Cu2Sb-type MnZnSb (P4/nmm): calculated and measured properties

Density. In the lab it is 7.11 g/cm³ (ZrSiSe type, refined occupancies Mn 0.889, Zn 0.942, X-ray diffraction). Calculations give 7.36 g/cm³ with r2SCAN+rVV10, 7.59 g/cm³ with DFT (PBE) and 7.05 g/cm³ with r2SCAN meta-GGA.